[DFT (PBEsol)] Cl on the Ni site at the (110) twin boundary in MnP-type NiSi, 0.68 nm² per solute atom (remark: not checked against measurements; the solute relaxes over 1 Å off that site): segregation energy from a substitutional site in bulk NiSi (negative if bound) (most stable site) = -1.14 eV
[HSE06 (relaxed in HSE06)] oxygen vacancy in amorphous indium–gallium–zinc oxide (In:Ga:Zn atomic ratio 1:3:2), realization no. 7 of the 168-atom cell, electron chemical potential at the CBM, atomic reference ½O2 (remark: a learned potential made the glass; not checked against measurements): formation energy at the most stable site (charge +2) = 3.37 eV, formation energy at the most stable site (charge 0) = 2.32 eV
[DD-RSH-CAM] α-aluminium oxide, interstitial platinum atom (remark: this charge state isn't settled): distance from the Pt atom to its nearest neighbour, O (charge +4) = 1.95 Å, distance from the Pt atom to its nearest neighbour, O (charge +3) = 1.98 Å, distance from the Pt atom to its nearest neighbour, O (charge +2) = 2.11 Å, distance from the Pt atom to its nearest neighbour, O (charge +1) = 2.02 Å, distance from the Pt atom to its nearest neighbour, O (charge 0) = 1.92 Å, distance from the Pt atom to its nearest neighbour, O (charge -2) = 2.22 Å
[ωB97M-V//PBE0-D3(BJ)] gas-phase reaction TeMe(NH2) → TeMe + NH2 (remark: not checked against measurements; spin-orbit coupling is treated only roughly): bond dissociation enthalpy at 298 K = 215.1 kJ/mol, Gibbs energy of reaction at 298 K and 1 bar = 172 kJ/mol, Gibbs energy of reaction at 500 K and 1 bar = 142 kJ/mol, Gibbs energy of reaction at 700 K and 1 bar = 113 kJ/mol
[r2SCAN+SOC + Boltzmann transport with a constant mean free path] Ni3Te2 (P21/m), r2SCAN-relaxed structure, b < a < c (remark: not checked against measurements): transverse orbital magnetoresistance Δρ/ρ (averaged over three axes, with field times mean free path at 100 T nm) = 2.1 %, transverse orbital magnetoresistance Δρ/ρ (averaged over three axes, with field times mean free path at 1000 T nm) = 53 %, longitudinal orbital magnetoresistance Δρ/ρ (averaged over three axes, with field times mean free path at 100 T nm) = 1.1 %, longitudinal orbital magnetoresistance Δρ/ρ (averaged over three axes, with field times mean free path at 1000 T nm) = 25 %
[DFT (PBEsol)] anatase-type TiO2 with Zr occupying 3 of the Ti sites in 8 formula units, single stress-free SQS cell, P2, axes as in undistorted anatase, a ≤ b (remark: not checked against measurements): lattice constant a = 3.851 Å, lattice constant b = 3.851 Å, lattice constant c = 10.030 Å, volume per formula unit = 37.18 Å³, largest deviation of a cell angle from 90° = 0.3 degrees
[r2SCAN-D4//ωB97X-D3(BJ)] gaseous HfEt, name: ethylhafnium (remark: not checked against measurements): vertical ionization energy = 6.19 eV, adiabatic ionization energy (the cation is rearranged) = 6.12 eV
[DD-RSH-CAM] monoclinic HfO2 (P21/c), C on O's site, on the 4e site with 3 Hf + 1 O neighbours at a mean 2.19 Å (remark: this charge state isn't settled): distance from the C atom to its nearest neighbour, O (charge +4) = 1.29 Å, displacement of the C atom from the lattice site (charge +4) = 1.15 Å, distance from the C atom to its nearest neighbour, O (charge +3) = 1.38 Å, displacement of the C atom from the lattice site (charge +3) = 1.01 Å, distance from the C atom to its nearest neighbour, O (charge +1) = 1.40 Å, displacement of the C atom from the lattice site (charge +1) = 0.91 Å